Relaxed structures from a DFT study of an O vacancy near the interface of nitrided SiO2 on Si(001)

They can include metastable forms and reference structures, such as a clean host or a free molecule. Learned potentials proposed many of the starting structures, and made any amorphous part.

A periodic cell (H5N9O78Si169, charge +1, net moment 1 μB), relaxed in HSE06:
261
Lattice="12.1738 0 0 0 12.1738 0 0.1774 0.0424 29.7856" pbc="T T T"
O 4.862 9.818 0.116
O 0.733 5.796 0.163
Si 1.641 0.339 0.401
O 7.212 2.603 0.405
Si 10.707 11.763 0.373
Si 8.749 3.088 0.629
Si 4.02 5.39 0.599
Si 10.747 7.926 0.637
Si 6.343 10.361 0.601
Si 5.764 1.95 0.721
O 1.262 3.438 0.695
Si 3.397 9.274 0.66
Si 8.492 6.996 0.795
Si 0.061 6.373 1.581
Si 9.789 1.282 1.77
Si 1.419 2.235 1.794
Si 3.739 7.316 1.879
Si 7.332 8.659 1.922
Si 10.933 9.909 1.85
Si 2.427 10.929 1.947
Si 6.08 0.031 2.002
Si 4.853 3.691 1.962
Si 8.612 4.983 1.969
Si 11.648 1.843 3.132
Si 10.575 5.455 3.127
Si 1.835 6.771 3.14
Si 8.011 0.611 3.223
Si 3.08 2.985 3.295
Si 6.734 4.333 3.252
Si 5.543 7.927 3.254
Si 9.152 9.298 3.267
Si 0.609 10.309 3.254
Si 4.231 11.629 3.307
Si 0.045 0.022 4.547
Si 11.066 3.651 4.545
Si 2.429 4.899 4.509
Si 9.857 7.338 4.463
Si 7.375 2.464 4.552
Si 6.139 6.122 4.626
Si 1.254 8.514 4.604
Si 4.896 9.76 4.586
Si 3.699 1.234 4.702
Si 8.57 11.035 4.68
Si 9.213 3.067 5.897
Si 0.67 4.273 5.934
Si 4.27 5.487 5.902
Si 8.031 6.721 5.881
Si 11.605 7.917 5.934
Si 3.091 9.127 5.944
Si 1.842 0.609 5.972
Si 5.575 1.842 5.962
Si 6.722 10.371 5.956
Si 10.435 11.602 5.969
Si 6.144 0.01 7.322
Si 9.814 1.257 7.293
Si 1.271 2.458 7.304
Si 4.92 3.676 7.28
Si 8.605 4.895 7.263
Si 0.051 6.094 7.288
Si 3.698 7.295 7.292
Si 7.384 8.525 7.266
Si 11.025 9.744 7.3
Si 2.478 10.944 7.302
Si 7.996 0.607 8.641
Si 6.761 4.287 8.619
Si 10.414 5.492 8.649
Si 5.553 7.892 8.622
Si 9.194 9.13 8.647
Si 11.629 1.85 8.661
Si 3.105 3.049 8.652
Si 1.88 6.688 8.655
Si 0.677 10.316 8.669
Si 4.308 11.559 8.652
Si 3.694 1.212 9.994
Si 7.378 2.443 9.963
Si 11.041 3.681 10.007
Si 2.521 4.879 10.024
Si 6.165 6.091 10.015
Si 9.797 7.305 10.021
Si 1.271 8.486 10.039
Si 4.92 9.709 9.984
Si 8.593 10.949 10.002
Si 0.073 12.167 9.982
Si 5.542 1.823 11.298
Si 9.206 3.059 11.319
Si 6.749 10.314 11.326
Si 10.441 11.54 11.335
Si 1.884 0.578 11.363
Si 0.698 4.261 11.374
Si 4.348 5.503 11.397
Si 7.987 6.672 11.393
Si 11.615 7.885 11.403
Si 3.111 9.084 11.379
Si 9.858 1.229 12.621
Si 6.095 12.148 12.627
Si 1.333 2.423 12.705
Si 5.01 3.643 12.681
Si 8.608 4.827 12.748
Si 7.352 8.507 12.721
Si 11.023 9.736 12.741
Si 2.455 10.9 12.719
Si 12.23 6.049 12.763
Si 3.727 7.31 12.813
Si 7.973 0.624 13.844
Si 11.671 1.803 14.029
Si 3.21 3.023 14.013
Si 4.288 11.512 14.027
Si 6.801 4.197 14.119
Si 10.433 5.354 14.139
Si 1.853 6.68 14.137
Si 9.183 9.113 14.055
Si 5.588 7.917 14.172
Si 0.662 10.285 14.152
Si 8.533 11.048 15.244
Si 3.793 1.192 15.361
Si 7.428 2.299 15.382
Si 2.534 4.795 15.375
Si 9.81 7.245 15.358
Si 0.116 12.184 15.435
Si 11.055 3.511 15.539
Si 6.193 6.002 15.485
Si 4.949 9.801 15.517
Si 1.222 8.468 15.582
Si 10.207 12.084 16.517
Si 5.789 1.187 16.619
Si 6.612 11.113 16.641
Si 1.916 0.878 16.71
Si 9.392 2.24 16.675
Si 0.904 3.814 16.741
Si 4.201 5.766 16.709
Si 7.962 6.924 16.714
Si 11.421 8.007 16.849
Si 3.211 8.821 16.824
H 10.854 9.382 16.922
O 3.745 7.298 17.044
O 7.268 8.419 17.059
O 1.417 2.341 17.283
O 2.396 12.077 17.939
H 5.633 1.699 18.01
O 0.746 4.808 18.023
N 10.042 11.244 18.097
O 9.104 2.782 18.247
O 4.286 5.093 18.196
N 7.222 10.714 18.349
O 0.482 10.422 18.371
Si 8.474 11.854 18.391
N 3.037 9.413 18.471
Si 7.064 9.01 18.565
Si 2.02 10.759 18.8
Si 8.461 6.548 18.996
O 5.585 8.756 19.1
Si 11.234 10.527 19.107
Si 11.23 7.42 19.201
O 7.329 5.481 19.427
O 8.076 8.099 19.469
Si 0.916 5.217 19.575
Si 8.597 2.523 19.736
Si 3.913 5.501 19.722
N 10.019 6.153 19.675
O 0.484 6.792 19.713
Si 4.085 8.675 19.658
O 8.785 0.726 19.909
N 10.882 9.002 19.911
O 3.846 7.101 19.969
O 7.071 2.983 20.062
O 2.423 4.956 20.084
O 11.314 11.725 20.263
O 11.983 4.38 20.41
O 2.029 11.09 20.374
Si 6.664 4.522 20.539
O 5.068 4.751 20.595
Si 10.46 4.822 20.782
N 9.554 3.282 20.925
O 3.974 9.533 21.034
Si 9.932 12.104 20.991
O 9.329 10.67 21.378
Si 10.273 9.304 21.506
Si 2.869 10.553 21.647
O 7.416 4.951 21.909
O 10.057 0.94 22.184
O 9.28 8.244 22.168
O 10.494 5.378 22.318
O 3.468 11.868 22.363
Si 9.452 2.419 22.469
O 11.511 9.489 22.528
O 1.951 9.695 22.652
O 5.834 0.625 23.006
O 7.965 2.189 23.085
O 5.496 5.474 23.385
Si 7.092 5.598 23.361
O 10.485 3.058 23.492
Si 0.62 9.434 23.511
Si 4.327 0.345 23.555
Si 11.018 4.575 23.635
O 7.477 7.155 23.583
O 0.442 4.596 23.671
Si 8.746 8.163 23.708
O 2.949 5.304 23.937
Si 6.977 1.24 23.985
O 3.825 1.78 24.159
O 0.716 8.031 24.321
O 8.402 9.631 24.324
O 7.819 4.715 24.501
Si 4.427 5.461 24.568
H 9.77 7.561 24.551
O 0.481 10.589 24.61
O 7.816 12.193 24.571
Si 1.634 4.801 24.728
O 4.328 11.448 24.76
O 10.351 5.103 24.995
O 10.249 11.48 25.001
O 6.17 1.993 25.204
Si 8.706 10.999 25.161
Si 4.612 2.497 25.42
O 4.671 4.12 25.442
O 4.633 6.846 25.366
O 1.886 3.468 25.592
Si 8.94 4.661 25.677
O 1.261 5.928 25.795
Si 0.668 7.401 25.824
Si 11.602 11.002 25.753
O 5.385 9.438 25.987
Si 4.452 10.759 26.199
O 9.037 3.181 26.309
O 11.338 7.292 26.377
Si 5.197 7.89 26.468
O 0.214 12.083 26.622
O 11.153 9.808 26.727
O 8.396 10.817 26.729
O 8.571 5.692 26.829
O 3.04 10.221 26.764
N 3.767 2.12 26.895
O 1.484 8.228 26.927
O 6.605 7.381 27.005
Si 2.286 3.011 27.094
O 9.1 8.214 27.325
O 4.938 11.879 27.279
Si 10.7 8.404 27.352
O 10.791 1.621 27.595
Si 8.054 7.011 27.571
O 4.05 7.912 27.606
Si 2.751 8.885 27.632
O 1.159 2.063 27.707
Si 9.363 2.337 27.662
Si 12.214 0.932 27.849
N 8.231 1.086 27.909
H 7.26 1.365 27.86
Si 4.219 0.944 28.069
O 2.32 4.289 28.104
Si 8.466 11.586 28.156
O 11.266 8.242 28.841
O 9.462 3.4 28.894
O 9.903 11.374 28.902
O 2.961 0.489 28.989
O 5.325 1.607 29.04
O 7.952 6.716 29.137
O 7.334 10.864 29.057
H 5.089 5.627 29.212
O 2.513 9.192 29.191
N 0.221 0.19 29.414
Si 2.074 4.722 29.662

A periodic cell (H5N9O78Si169), relaxed in HSE06:
261
Lattice="12.1738 0 0 0 12.1738 0 0.1774 0.0424 29.7856" pbc="T T T"
O 0.738 5.756 0.163
O 4.869 9.821 0.167
Si 1.609 0.294 0.388
O 7.206 2.589 0.358
Si 10.694 11.726 0.352
Si 8.752 3.05 0.593
Si 4.022 5.37 0.586
Si 10.765 7.887 0.617
Si 6.362 10.349 0.611
Si 5.773 1.909 0.696
O 1.283 3.402 0.675
Si 8.498 6.977 0.749
Si 3.415 9.259 0.705
Si 0.069 6.342 1.58
Si 9.788 1.257 1.756
Si 1.409 2.203 1.78
Si 10.937 9.879 1.831
Si 4.853 3.659 1.934
Si 8.612 4.96 1.925
Si 3.751 7.287 1.891
Si 7.347 8.632 1.908
Si 6.1 0.019 2.011
Si 2.419 10.918 1.959
Si 11.64 1.837 3.123
Si 10.564 5.441 3.113
Si 1.836 6.756 3.142
Si 8.022 0.607 3.23
Si 6.735 4.32 3.225
Si 3.078 2.966 3.278
Si 5.557 7.913 3.252
Si 9.159 9.281 3.256
Si 0.599 10.299 3.256
Si 4.235 11.629 3.304
Si 0.041 0.021 4.543
Si 7.38 2.467 4.548
Si 11.061 3.648 4.541
Si 2.431 4.884 4.503
Si 9.857 7.328 4.458
Si 6.147 6.106 4.617
Si 1.254 8.507 4.602
Si 4.9 9.755 4.578
Si 3.704 1.234 4.7
Si 8.578 11.023 4.673
Si 9.211 3.076 5.902
Si 0.667 4.277 5.93
Si 4.271 5.488 5.895
Si 8.03 6.722 5.88
Si 11.603 7.918 5.932
Si 3.091 9.132 5.938
Si 6.723 10.376 5.95
Si 1.841 0.617 5.967
Si 5.577 1.854 5.96
Si 10.434 11.608 5.969
Si 6.148 0.021 7.317
Si 9.814 1.266 7.295
Si 1.27 2.468 7.304
Si 4.922 3.688 7.284
Si 8.606 4.907 7.271
Si 0.051 6.102 7.289
Si 3.697 7.303 7.287
Si 7.38 8.533 7.263
Si 11.026 9.752 7.298
Si 2.48 10.956 7.297
Si 7.993 0.627 8.642
Si 6.758 4.313 8.627
Si 5.545 7.914 8.624
Si 9.189 9.149 8.643
Si 4.309 11.58 8.648
Si 11.628 1.867 8.665
Si 3.103 3.071 8.655
Si 10.414 5.513 8.655
Si 1.877 6.71 8.657
Si 0.678 10.337 8.666
Si 0.077 0.013 9.986
Si 3.698 1.234 9.994
Si 7.378 2.469 9.964
Si 11.041 3.704 10.011
Si 2.519 4.907 10.03
Si 6.161 6.124 10.025
Si 9.796 7.335 10.023
Si 1.272 8.517 10.043
Si 4.914 9.735 9.989
Si 8.589 10.97 10.001
Si 5.543 1.857 11.3
Si 9.202 3.095 11.322
Si 6.743 10.347 11.331
Si 10.436 11.57 11.334
Si 1.89 0.604 11.369
Si 0.696 4.292 11.381
Si 4.34 5.548 11.41
Si 7.982 6.723 11.4
Si 11.61 7.934 11.405
Si 3.102 9.129 11.395
Si 9.851 1.26 12.616
Si 6.096 12.185 12.631
Si 1.333 2.45 12.708
Si 5.004 3.681 12.679
Si 8.6 4.875 12.743
Si 7.355 8.559 12.744
Si 12.232 6.1 12.753
Si 3.731 7.366 12.832
Si 11.012 9.781 12.759
Si 2.45 10.941 12.753
Si 7.972 0.658 13.848
Si 11.666 1.825 14.021
Si 3.211 3.054 14.016
Si 4.299 11.557 14.049
Si 6.787 4.257 14.113
Si 10.43 5.424 14.118
Si 1.844 6.741 14.14
Si 9.173 9.19 14.096
Si 5.589 7.992 14.204
Si 0.633 10.355 14.183
Si 7.425 2.357 15.348
Si 8.55 11.14 15.307
Si 3.787 1.229 15.385
Si 2.541 4.846 15.354
Si 9.801 7.297 15.367
Si 12.219 0.064 15.497
Si 11.062 3.571 15.472
Si 6.185 6.06 15.496
Si 1.205 8.531 15.593
Si 5.006 9.897 15.575
Si 5.786 1.282 16.632
Si 9.384 2.417 16.649
Si 1.884 0.922 16.725
Si 0.897 3.869 16.691
Si 4.184 5.829 16.713
Si 7.948 6.99 16.729
Si 6.679 11.235 16.745
Si 10.154 12.196 16.656
Si 3.217 8.903 16.803
Si 11.397 8.07 16.869
H 10.813 9.441 16.946
O 3.729 7.367 17.01
O 7.281 8.505 17.036
O 1.406 2.407 17.26
O 0.739 4.891 17.948
H 5.599 1.871 17.983
O 2.328 12.149 17.992
O 9.029 3.231 18.074
O 4.229 5.173 18.208
N 10.041 11.374 18.203
N 3.043 9.497 18.446
O 0.458 10.425 18.403
N 7.277 10.805 18.411
Si 7.074 9.11 18.543
Si 1.987 10.798 18.82
Si 8.409 6.673 19.021
O 5.591 8.766 19.039
Si 8.591 11.69 19.144
O 8.192 1.115 19.227
Si 11.176 7.439 19.209
Si 11.224 10.546 19.183
O 8.127 8.256 19.449
Si 8.375 2.711 19.466
Si 0.841 5.223 19.523
O 7.147 5.819 19.53
Si 4.095 8.748 19.614
Si 3.814 5.598 19.721
N 9.949 6.183 19.657
O 0.414 6.785 19.715
O 6.896 3.28 19.86
O 3.739 7.2 19.936
N 10.878 8.987 19.986
O 2.342 4.999 20.068
O 11.884 4.329 20.259
O 2.006 11.059 20.41
O 11.327 11.59 20.441
Si 6.541 4.718 20.531
Si 10.369 4.78 20.681
O 4.945 4.917 20.661
N 9.37 3.312 20.763
O 4.057 9.618 20.985
Si 9.839 11.687 21.131
Si 2.926 10.575 21.645
Si 10.541 9.046 21.706
O 9.632 0.869 21.916
O 7.325 4.979 21.928
O 10.508 5.279 22.235
O 9.873 10.458 22.156
Si 9.268 2.386 22.259
O 9.42 8.036 22.282
O 3.478 11.928 22.326
O 11.901 8.797 22.535
O 2.157 9.694 22.746
O 5.837 0.538 23.067
O 7.844 2.259 23.067
O 10.413 2.911 23.259
Si 7.021 5.613 23.381
Si 10.995 4.396 23.506
O 5.428 5.469 23.451
Si 4.314 0.315 23.572
O 0.427 4.37 23.612
O 7.378 7.182 23.558
Si 0.874 9.214 23.579
Si 8.71 8.097 23.751
Si 6.98 1.228 23.991
O 2.886 5.236 24.009
O 3.837 1.753 24.18
O 8.377 9.584 24.338
O 7.887 0.036 24.549
O 7.773 4.76 24.533
O 1.212 7.936 24.509
Si 4.365 5.412 24.632
O 0.424 10.405 24.558
Si 1.563 4.635 24.716
H 9.6 7.45 24.708
O 4.214 11.387 24.753
O 10.359 4.93 24.886
O 10.27 11.409 25.026
Si 8.715 10.965 25.136
O 6.171 1.941 25.243
Si 4.618 2.449 25.451
O 4.649 4.07 25.494
O 4.546 6.781 25.47
O 1.88 3.314 25.579
Si 8.955 4.617 25.634
Si 11.641 10.939 25.729
O 1.076 5.681 25.819
Si 0.808 7.243 25.913
O 5.368 9.38 25.935
Si 4.378 10.655 26.166
O 9.004 3.138 26.288
O 11.423 7.375 26.278
Si 5.25 7.843 26.472
O 0.282 12.072 26.526
O 2.989 10.022 26.719
O 8.379 10.786 26.706
O 8.721 5.67 26.813
O 11.248 9.844 26.839
N 3.768 2.052 26.919
O 6.71 7.334 26.864
Si 2.285 2.938 27.1
O 1.641 7.846 27.144
O 9.178 8.206 27.302
Si 10.777 8.399 27.338
O 4.848 11.758 27.272
O 10.784 1.539 27.525
Si 8.138 6.99 27.508
Si 9.366 2.282 27.622
O 1.15 2.019 27.745
O 4.233 7.91 27.732
Si 2.834 8.738 27.703
Si 12.217 0.868 27.796
H 7.256 1.335 27.832
N 8.223 1.048 27.893
Si 4.202 0.855 28.069
O 2.326 4.242 28.084
Si 8.449 11.548 28.132
O 11.324 8.141 28.822
O 9.498 3.333 28.866
O 9.873 11.334 28.903
O 2.942 0.428 28.994
O 5.334 1.49 29.035
O 7.313 10.836 29.039
O 7.966 6.727 29.078
H 5.102 5.614 29.209
O 2.555 9.158 29.226
N 0.203 0.126 29.372
Si 2.081 4.69 29.639
